{"compound": "electron-impact dissociative attachment of SiHClBr gas forming SiHCl and Br⁻", "method": "ωB97M-V//ωB97X-D3(BJ)", "remark": "not checked against measurements", "thermochemical threshold at 0 K [eV]": -0.76}
{"compound": "gas-phase ion-pair formation e⁻ + Ti(NMe2)(OH)3 → Ti(NMe2)(OH)2⁺ + OH⁻ + e⁻", "method": "ωB97M-V//ωB97X-D3(BJ)", "remark": "not checked against measurements", "thermochemical threshold at 0 K [eV]": 9.38}
{"compound": "gas-phase reaction HfCl3(hmds) → HfCl3 + hmds", "system": "hmds: bis(trimethylsilyl)amido", "method": "a collision-limit estimate on r2SCAN-D4//PBE0-D3(BJ)", "remark": "not checked against measurements", "log10(k∞,max/s⁻¹) at 200 °C": -29.3, "log10(k∞,max/s⁻¹) at 300 °C": -20.6, "log10(k∞,max/s⁻¹) at 400 °C": -14.5}
{"compound": "amorphous multicomponent oxide with In, Ga and Zn cations in a mole ratio of 2:1:1", "system": "O atom (bonded to 4 In; 2.77 Å from the defect) at an O vacancy (charge +2; the missing O was bonded to 1 In and 2 Ga; nearest metals Ga at 2.3 Å, In at 2.5 Å, Ga at 2.6 Å, In at 3.1 Å and In at 3.6 Å)", "method": "r2SCAN", "remark": "such values missed their lab check; a learned potential made the glass", "oxygen-17 quadrupolar coupling C_Q [MHz]": -1.85, "EFG asymmetry parameter η": 0.88}
{"compound": "bare C54-TiSi2(001)", "system": "surface Ti atom (bonded to H and 8 Si, and to C of the adsorbate; 0.1 Å above the adsorbate-free surface's top heavy atom) beside intact adsorbed InMe3, coverage 0.64 per nm²", "method": "RPBE ΔSCF on r2SCAN+rVV10 geometries", "remark": "its lab check passed, but had no case like this; the thin slab distorts; the surface is metastable, as it has a lower form; its calibration, in a metal, may not carry over; at best metastable, as a reacted form is lower", "binding energy E_b of the titanium 2p3/2 level with respect to the Fermi energy after calibration to one experimental line [eV]": 454.11}
{"compound": "isolated system of one neutral molybdenum atom and one neutral palladium atom", "system": "lowest state found, E(AB) − E(A) − E(B)", "method": "scalar-relativistic PBE0", "remark": "not checked against measurements", "interatomic potential energy U(r) at r = 0.7 Å [eV]": 936.8, "interatomic potential energy U(r) at r = 0.8 Å [eV]": 545.7, "interatomic potential energy U(r) at r = 0.9 Å [eV]": 320.9, "interatomic potential energy U(r) at r = 1 Å [eV]": 193.3, "interatomic potential energy U(r) at r = 1.1 Å [eV]": 118.8, "interatomic potential energy U(r) at r = 1.2 Å [eV]": 73.47}
{"compound": "monoclinic HfO₂", "system": "defect pair of a vacancy on the oxygen sublattice and silicon substituting for hafnium, lowest-energy configuration for each charge state", "method": "HSE06", "remark": "not checked against measurements", "variation in defect formation energy with Fermi level at the top of the valence band, charge state +2, isotropic volume change of -1.5% [meV]": -47, "variation in defect formation energy with Fermi level at the top of the valence band, charge state +2, isotropic volume change of +1.5% [meV]": -2, "change in defect formation energy at -2% biaxial strain in the (001) plane for charge state +2, with the Fermi level at the VBM [meV]": -570, "change in defect formation energy at +2% biaxial strain in the (001) plane for charge state +2, with the Fermi level at the VBM [meV]": 142, "formation energy change ΔE_form at the VBM for defect charge +2 (uniaxial stress ∥ [100], -1% strain) [meV]": -79, "formation energy change ΔE_form at the VBM for defect charge +2 (uniaxial stress ∥ [100], +1% strain) [meV]": 62}
{"compound": "the gas-phase reaction Al(CH3CH(CH3)O)(C2H5)2 → Al(CH3CH(CH3)O)(C2H5) + C2H5", "method": "PBE0-D3(BJ)", "remark": "not checked against measurements", "Δ_rH(298 K) [kJ/mol]": 301.4, "reaction entropy at 298 K and 1 bar [J/(mol K)]": 194}
{"compound": "oxidation of the Ge–Si bond in the SiGe cluster model GeHF₂-SiH₃ by HO₂⁻ in water", "system": "stepwise oxidative pathway, 1 M etchant, 3 added explicit waters", "method": "ωB97M-V/SMD//B3LYP-D4", "remark": "this method missed its lab check; the change with temperature is unreliable; ωB97M-V's barriers for Ge and SiGe are far above those from measured etch rates", "Δ‡G at 80 °C (greatest increase from the reactants or any preceding local minimum, counting those off the path) [kJ/mol]": 60.5, "common logarithm of the transition-state theory (TST) rate per bond per second in 1 molar etchant at 80 °C": 3.9}
{"compound": "bare copper(111)", "system": "reaction Ta(NMe2)5 → C10H29N5Ta* + H* (by C-H scission; Ta(NMe2)5 = pentakis(dimethylamido)tantalum) at a full inhibitor layer of acetylacetone (enol) (bound by Hacac → C5H7O2* + ½ H2; 2.7 per nm²), 1.48 nm² surface unit cell", "method": "r2SCAN+rVV10", "remark": "an unconfirmed saddle; the inhibitors move aside, over an unknown barrier", "q_Bader of the reacting C atom at the transition state [e]": 0.58, "q_Bader of the reacting H atom at the transition state [e]": -0.25}
{"compound": "SnO2 (P42/mnm) with Sb on 4.17% of the Sn sites (1.1×10²¹ cm⁻³)", "system": "periodic array of neutral dopants, at the undoped r2SCAN lattice, no spin-orbit coupling", "method": "HSE06 on r2SCAN geometries", "remark": "not checked against measurements", "Fermi level referenced to the CBM in the charged, jellium-compensated undoped cell with as many conduction electrons [eV]": 1.356}
{"compound": "ZnS", "space_group": "F4̄3m", "system": "non-dissociated 60° dislocation, Burgers vector 1/2⟨110⟩, line along ⟨110⟩, glide plane (111), core structure: glide set, with a 5/7 ring and a single period, dipole array with cores 19 Å apart", "method": "r2SCAN", "remark": "not checked against measurements", "shortest Zn–S bond at the S dislocation core [Å]": 2.26, "largest Zn–S bond distance at the S core [Å]": 2.47, "d(S-S) at the S core [Å]": 2.11}
{"compound": "CaAl₂Ge₂", "space_group": "P3̄m1", "system": "r²SCAN geometry", "method": "HSE06", "remark": "its Fermi surface is small, so slight doping could change this greatly", "specific Sharvin conductance, (0001) plane [×10¹⁵ S/m²]": 0.00962, "specific Sharvin conductance, (101̄0) plane [×10¹⁵ S/m²]": 0.0177, "specific Sharvin conductance, (112̄0) plane [×10¹⁵ S/m²]": 0.0179, "specific Sharvin conductance, (101̄1) plane [×10¹⁵ S/m²]": 0.0166}
{"compound": "OH/H-terminated Si(100)-(2×1) (one of each per dimer, all OH on the same side of the dimer row)", "system": "C atom (in C2H6Al; bonded to 3 H and Al; one of 2 alike) of reacted AlMe3 (split into C2H7AlO (with OH from the slab, on O) and CH3 (on Si)), adsorbate coverage of 0.85 per nm²", "method": "r2SCAN+rVV10", "remark": "other products may be lower", "shortest C-H bond distance [Å]": 1.09, "d_max(C–H) [Å]": 1.10, "r(C-Al) [Å]": 1.96, "vertical distance above the highest heavy atom of the adsorbate-free surface [Å]": 2.7}
{"compound": "amorphous In-Zn oxide (In:Zn = 2:1)", "system": "In atom (bonded to 6 O; 3.79 Å from the defect) at interstitial H (charge +1; as a hydroxyl; nearest metals Zn at 2.3 Å, In at 2.6 Å, In at 2.6 Å, Zn at 2.6 Å and In at 2.9 Å)", "method": "LAK on r2SCAN geometries", "remark": "such values missed their lab check, which had only other elements; a learned potential made the glass; the sign means little, as η is near 1", "¹¹⁵In NMR quadrupolar coupling parameter C_Q [MHz]": 125}
{"compound": "the gas-phase dissociation GeH2(OMe)2⁻ → GeH2(OMe)⁻ + OCH3", "method": "ωB97M-V//ωB97X-D3(BJ)", "remark": "not checked against measurements; the ion is at best metastable", "fragmentation energy at 0 K [eV]": 1.55}